Calculated properties

Task: estimate the DFT (PBEsol) result for MnPt5 (P2/m).
Answer: density of states within about 0.4 eV of the Fermi energy 1.002 states/eV per atom, spin polarization around the Fermi energy 23.54 %, largest normal-mode wavenumber at the simulation cell's Brillouin-zone center 225.0 1/cm and largest local spin magnetic moment μ_spin 3.746 Bohr magnetons

Task: estimate the hybrid DFT (HSE06) result for ScInS2 (R-3m, no. 166).
Answer: E_f -1.4 eV atom⁻¹